silver aluminum ditelluride [No. 31], (100) slab, thickness t = 8.8 Å
functional: DFT-HSE06
IP: 5.84 eV

KTlI₂ [No. 166], (112̄0) slab, thickness t = 9.8 Å
functional: DFT-r2SCAN
IP: 5.47 eV

Pb2Sn2SeTe3 [C2/m], (010) surface, 11.1 Å film
functional: DFT-r2SCAN
IP: 4.42 eV

scandium oxyiodide, bromine dopant on an iodine site (2-fold site) in a sheet, 25% Br-doped
functional: DFT-PBEsol
remark: doubtful
IP: 5.79 eV

HgPH3 [P21/m], sheet, 3 layers
functional: HISS+SOC
IP: 4.96 eV

lead monosulfide [No. 194], (112̄0) slab, thickness t = 4.1 Å
functional: DFT-HSE06
IP: 5.22 eV
experiment: PbS (Fm-3m): ionisation energy 5 eV (photoemission threshold)

CsRbHCl [No. 160], (112̄0) slab, thickness t = 4.5 Å
functional: DFT-r2SCAN
IP: 3.84 eV

Cs₂Cd₂SPo₂ [No. 12], (010) slab, thickness t = 11.8 Å
functional: BLYP
IP: 3.92 eV